Simulation summary

r²SCAN+U gives BaNiCo2F8 in P-1 an electron DOS mass m_de of 2.1 m_e, an effective density of states in the conduction band at 300 K of 7.8e+19 cm^-3, a splitting between the lowest CB and the next like-spin CB of 0.13 eV, a hole density-of-states effective mass of 18 m_e, a valence-band effective DOS at 300 K of 2e+21 cm^-3 and a splitting between the top valence band and the next same-spin band of 0.00 eV.
DFT-r2SCAN predicts that La2AgPdO6 in P-1 has an electron DOS mass m_de of 4.1 m_e, an effective density of states in the conduction band at 300 K of 2e+20 cm^-3, a splitting between the lowest CB and the next like-spin CB of 0.07 eV, an exchange splitting between the conduction band minima of the two spin channels of 1.20 eV, a hole effective mass m_h* of 1.4 m_e and a hole density-of-states effective mass of 1.4 m_e.
DFT-r2SCAN gives TaSbO4 in Cmc2_1 an electron DOS mass m_de of 1.8 m_e, an effective density of states in the conduction band at 300 K of 5.9e+19 cm^-3, a gap to the next-higher conduction band of 0.14 eV, a hole effective mass m_h* of 1.9 m_e, a hole density-of-states effective mass of 5.4 m_e and a valence-band effective DOS at 300 K of 3.1e+20 cm^-3.
r²SCAN+rVV10 gives C11H8BrN3O in P-1 an electron DOS mass m_de of 8.3 m_e, an effective density of states in the conduction band at 300 K of 6e+20 cm^-3, a gap to the next-higher conduction band of 0.04 eV, a hole effective mass m_h* of 2.9 m_e, a hole density-of-states effective mass of 4.4 m_e and a valence-band effective DOS at 300 K of 2.3e+20 cm^-3.